| crystal | symmetry | functional | volume [Å³/atom] |
|---|---|---|---|
| intermetallic Fe5Pt3Ni4 | #6 | PBEsol | 12.1 |